First-principles data

## tetragonal Ge [I4/mmm], (110) surface plane, 12.2 Å film, hydrogen-capped
DFT (LDA) results
valence band maximum below the vacuum level: 4.53 eV

## rhombohedral Li<sub>2</sub>MnV<sub>3</sub>O<sub>8</sub> [R3], neutral missing O atom (next to 1 Mn and 3 V), 28-atom cell
DFT-PBE results
avg. 1NN radial relaxation around the defect (+ outward, − inward): -0.020 Å
greatest distance moved by any host atom: 0.088 Å

## orthorhombic YAl<sub>3</sub>N<sub>4</sub> [Cmmm]
revTPSS results
atomic volume: 10.0 Å³/atom

## monoclinic InSbTe<sub>3</sub> [Cc]
PET-OMat-S (machine-learned potential) results
ΔH<sub>f</sub>: -0.14 eV per atom

## monoclinic ScNi<sub>6</sub>C<sub>2</sub>TeS [Pm]
DFT (r2SCAN) results
remark: doubtful: it includes the strain energy of another functional's geometry
ΔH<sub>f</sub>: -0.15 eV per atom

## tetragonal ZrTa<sub>4</sub>C<sub>5</sub> [I4/m], Ge atom occupying a C lattice site (next to 4 Ta and 2 Zr), 1 in 15
MACE-MPA-0 (machine-learned potential) results
energy of substitution: 3.62 eV

## monoclinic KAgO<sub>2</sub> [P2<sub>1</sub>/c]
DFT-PBEsol results
remark: doubtful
relative permittivity ε<sub>r</sub> (electronic contribution, averaged over directions): 6.482
directionally averaged long-wavelength refractive index: 2.546

## trigonal SnGeSi [P-3m1], B atom occupying a Si lattice site, 1 in 8
DFT-PBEsol results
lattice parameter a: 4.074 Å
c lattice constant: 10.22 Å
average nearest-neighbor distance at the 4-coordinate dopant site: 2.179 Å
lattice volume change on a per-atom basis: -3.702 %

## rhombohedral SnSi<sub>4</sub>C<sub>5</sub> [R3m], B atom occupying a C lattice site (site 4 of 5), 1 in 15
PET-OMAD-S (machine-learned potential) results
energy of substitution: 1.50 eV

## tetragonal Au<sub>2</sub>ZnSnTe<sub>4</sub> [I-42m], Bi atom occupying a Sn lattice site, 1 in 4
DFT-PBEsol results
lattice parameter a: 6.300 Å
c lattice constant: 12.56 Å
average nearest-neighbor distance at the 4-coordinate dopant site: 2.988 Å
lattice volume change on a per-atom basis: 0.878 %

## tetragonal LaNi<sub>2</sub>SnSi [I4mm], As atom occupying a Si lattice site, 1 in 5
DFT-PBE results
density of states N(E) averaged over approximately E<sub>F</sub> ± 0.4 eV: 0.719 states/eV per atom

## trigonal In<sub>9</sub>AlGa<sub>2</sub>Se<sub>12</sub> [P31m]
vdW-DF2 results
remark: doubtful: it includes the strain energy of another functional's geometry
ΔH<sub>f</sub>: -0.50 eV per atom

## monoclinic InGa<sub>3</sub>PAs<sub>3</sub> [Pm], S atom occupying an As lattice site (next to 2 Ga and 2 In), 1 in 12
DFT-PBEsol results
remark: doubtful
energy of substitution: 0.04 eV

## GaAlP2 [R3m]
DFT-PBEsol results
lattice parameter a: 3.857 Å
c lattice constant: 18.89 Å
crystallographic density D<sub>x</sub>: 3.246 g/cc
⟨d<sub>NN</sub>⟩: 2.361 Å
minimum interatomic distance: 2.360 Å

## rhombohedral CoNiSi<sub>4</sub> [R-3m], neutral missing Ni atom, 24-atom cell
DFT (LDA) results
density of states N(E) averaged over approximately E<sub>F</sub> ± 0.4 eV: 0.269 states/eV per atom

## monoclinic IrCoSi<sub>2</sub> [P2<sub>1</sub>]
DFT-PBEsol results
remark: doubtful: it includes the strain energy of another functional's geometry
ΔH<sub>f</sub>: -0.64 eV per atom